Simulation summary

Task: estimate the r2SCAN+rVV10 result for a surface Si atom (bonded to 3 Co and 3 Si, and to C of the adsorbate; level with the adsorbate-free surface's top heavy atom) beside reacted ZnEt2 (split into C2H5Zn (on Co and Si) and C2H5 (on Si)) on CoSi2(111) (bare, Si-Co-Si termination) (areal coverage of 0.91 per square nanometer) (remark: other products may be lower).
Answer: minimum bond distance r_min(Si–Co) 2.33 Å, d_max(Si–Co) 2.35 Å, shortest Si-Si bond distance 2.58 Å, longest Si–Si bond 2.60 Å and d(Si–C_ads) 1.91 Å